LaCuAl3 [I4mm], structure optimized with r2SCAN / LAK + Boltzmann transport with a constant mean free path (remark: the same calculation in r2SCAN missed its lab check) / Hall carrier concentration nH at 295 K (from the magnitude of the mean RH) 1.48 ×10²² cm⁻³ / Hall mobility per nm of mean free path at 295 K 2.08 cm²/(V s)
Nb5Si3 [I4/mcm], r2SCAN structure / r2SCAN + Boltzmann transport with a constant mean free path (remark: this method missed its lab check) / Hall carrier concentration nH at 295 K (from the magnitude of the mean RH) 1.21 ×10²² cm⁻³ / Hall mobility per nm of mean free path at 295 K 2.90 cm²/(V s)
ScBe5 [P6/mmm], structure optimized with r2SCAN / HSE06 + Boltzmann transport with a constant mean free path (remark: the same calculation in r2SCAN missed its lab check) / Hall carrier concentration nH at 295 K (from the magnitude of the mean RH) 3.70 ×10²² cm⁻³ / Hall mobility per nm of mean free path at 295 K 1.43 cm²/(V s)
L21 Ni2VAl, structure optimized with r2SCAN / r2SCAN + Boltzmann transport with a constant mean free path (remark: this method missed its lab check; the lattice has imaginary phonons at 295 K in one or more functionals) / Hall carrier concentration nH at 295 K (from the magnitude of the mean RH) 2.73 ×10²² cm⁻³ / Hall mobility per nm of mean free path at 295 K 2.05 cm²/(V s)
LaNi2Si2 [I4/mmm], structure optimized with r2SCAN / HSE06 + Boltzmann transport with a constant mean free path (remark: the same calculation in r2SCAN missed its lab check) / Hall carrier concentration nH at 295 K (from the magnitude of the mean RH) 22.9 ×10²² cm⁻³ / Hall mobility per nm of mean free path at 295 K 0.239 cm²/(V s)
L12 ScPd3, structure optimized with r2SCAN / PBEsol + Boltzmann transport with a constant mean free path (remark: the same calculation in r2SCAN missed its lab check) / Hall carrier concentration nH at 295 K (from the magnitude of the mean RH) 2.35 ×10²² cm⁻³ / Hall mobility per nm of mean free path at 295 K 2.33 cm²/(V s)
Rb2SbBr6 [Fm-3m], r2SCAN structure / r2SCAN + Boltzmann transport with a constant mean free path (remark: this method missed its lab check; without dispersion, so weakly bound layers or chains may lie too far apart) / Hall carrier concentration nH at 295 K (from the magnitude of the mean RH) 1.07 ×10²² cm⁻³ / Hall mobility per nm of mean free path at 295 K 0.900 cm²/(V s)
Pd3Tl2Se2 [R-3m], structure optimized with r2SCAN / r2SCAN with spin–orbit coupling + Boltzmann transport with a constant mean free path (remark: the same calculation in r2SCAN missed its lab check) / Hall carrier concentration nH at 295 K (from the magnitude of the mean RH) 4.37 ×10²² cm⁻³ / Hall mobility per nm of mean free path at 295 K 0.546 cm²/(V s)
La7Ni3 [P6_3mc], structure optimized with r2SCAN / r2SCAN with spin–orbit coupling + Boltzmann transport with a constant mean free path (remark: the same calculation in r2SCAN missed its lab check) / Hall carrier concentration nH at 295 K (from the magnitude of the mean RH) 2.52 ×10²² cm⁻³ / Hall mobility per nm of mean free path at 295 K 0.769 cm²/(V s)
NbPdSi [Pnma], r2SCAN structure, axes b < a < c / LAK + Boltzmann transport with a constant mean free path (remark: the same calculation in r2SCAN missed its lab check) / Hall carrier concentration nH at 295 K (from the magnitude of the mean RH) 2.24 ×10²² cm⁻³ / Hall mobility per nm of mean free path at 295 K 1.49 cm²/(V s)
YNiGe [Pnma], structure optimized with r2SCAN, axes chosen so that c > a > b / r2SCAN with spin–orbit coupling + Boltzmann transport with a constant mean free path (remark: the same calculation in r2SCAN missed its lab check) / Hall carrier concentration nH at 295 K (from the magnitude of the mean RH) 2.53 ×10²² cm⁻³ / Hall mobility per nm of mean free path at 295 K 1.52 cm²/(V s)
Zr2Be17 [R-3m], r2SCAN structure / PBEsol + Boltzmann transport with a constant mean free path (remark: the same calculation in r2SCAN missed its lab check) / Hall carrier concentration nH at 295 K (from the magnitude of the mean RH) 11.1 ×10²² cm⁻³ / Hall mobility per nm of mean free path at 295 K 0.306 cm²/(V s)